DFT results

Crystal & Symmetry & Case & Functional & Result \\
\hline
PdRbCsSe$_2$ & #12 & - & HSEsol & volume 29.9 Å³/atom \\
In$_3$Ir$_2$ & #164 & - & MACE-MPA-0 (machine-learned potential) & elastic constant C44 48.01 GPa; Poisson's ratio (Hill average) 0.325; longitudinal speed of sound in a polycrystal 3.879 km/s; transverse speed of sound in a polycrystal 1.977 km/s; elastic Debye temperature 242.8 K \\
Al$_4$Rh$_3$ & #166 & (10$\bar{1}$1) surface plane, 10.7 Å film & DFT-LDA & density of states within about 0.2 eV of the Fermi level 0.488 states/eV per atom \\
Al$_3$In$_2$N$_5$ & #119 & C at the N position (C$_{\mathrm{N}}$) (site 3 of 3), 1 in 25 & B3PW91 & calculated widest gap near the Fermi level 1.914 eV; calculated gap between filled and empty levels 1.914 eV; net spin moment of the cell 1 μB; largest spin moment on one atom 0.296 μB \\
AuSr$_2$N & #11 & (010) surface plane, 7.8 Å film & GGA-PBEsol & ionization energy 2.87 eV \\
Zn$_2$SrCs$_2$Se$_4$ & #12 & (010) surface plane, 6.3 Å film & GGA-PBEsol & surface energy 0.50 J/m2 \\
BiIn & #129 & (101) surface plane, 6.9 Å film & GGA-PBEsol & work function 4.03 eV \\
Cu$_2$CoPt & #119 & - & EAM (force field) & elastic Debye temperature 295.9 K \\
Al$_5$PtTi & #123 & neutral missing Al atom (v$_{\mathrm{Al}}$) (12-fold site), 28-atom cell & DFT-LDA & density of states within about 0.4 eV of the Fermi level 0.458 states/eV per atom \\
Al$_2$CuTi$_3$ & #10 & (001) surface plane, 6.8 Å film & r²SCAN & mean distance to the nearest neighbour 2.701 Å; distance between the film's outermost nuclei 4.844 Å; shortest distance between two atoms 2.651 Å \\
CrTiC & #160 & (11$\bar{2}$0) surface plane, 7.4 Å film & HSE & work function 3.32 eV \\
Bi$_2$InPd$_6$ & - & (10$\bar{1}$0) slab, about 13 Å thick (on the ordered crystal's own axes), with Ni for the outermost Pd & r²SCAN & density of states within about 0.2 eV of the Fermi level 0.469 states/eV per atom \\